Calculated properties

CN4Si2 (No. 41), Se replacing N (Se_{N}), site 8b, first coordination shell 1 × C, average site–C distance 1.21 Å / r²SCAN / shortest Se–C separation, defect charge +1: 1.75 Å / displacement of Se from the lattice site in charge state +1: 0.92 Å / shortest Se–C separation, defect charge 0: 1.90 Å / displacement of Se from the lattice site in charge state 0: 0.82 Å / shortest Se–Si separation, defect charge -1: 2.15 Å / displacement of Se from the lattice site in charge state -1: 0.90 Å